| crystal | space group | system | method | result |
|---|---|---|---|---|
| Ge2 Pd2 Sr1 | #139 | Au on the Pd site, substituted fraction x = 1/10 | DFT-PBEsol | substitution energy 0.54 eV |
| GaAl2PAs2 | P3m1 | (11-20) surface, 5.9 Å film | HSE06@PBE | EA 4.81 eV |